Computed values

| Formula | Case | Functional | Remark | Binding energy of the Co 2p3/2 photoemission line (zero at the Fermi level, calibrated using one measured line) [eV] |
|---|---|---|---|---|
| bare Co(0001) slab | surface Co atom (bonded to 9 Co, and to Cl of the adsorbate; 0.1 Å above the adsorbate-free surface's top heavy atom; one of 5 alike) beside the adsorbed product of the step MoO2Cl* → MoO2* + Cl* (earlier: MoO2Cl2 dissociates at its bond to Cl), at a coverage of 1.19/nm² | PBEsol ΔSCF on r2SCAN+rVV10 geometries | its lab check passed, but had no case like this; its calibration, in a metal, may not carry over; the product may have lower forms; about the mean of a spin-split line | 778.16 |
| pristine CoSi₂(111) terminated by a complete Si–Co–Si triple layer | surface Co atom (bonded to 7 Si, and to Mo of the adsorbate; 0.5 Å below the adsorbate-free surface's top heavy atom) beside intact adsorbed MoO2Cl2, at a coverage of 0.91/nm² | RPBE ΔSCF on r2SCAN+rVV10 geometries | its lab check passed, but had no case like this; partly dissociated, with a bond stretched by over 18%; its calibration, in a metal, may not carry over | 778.49 |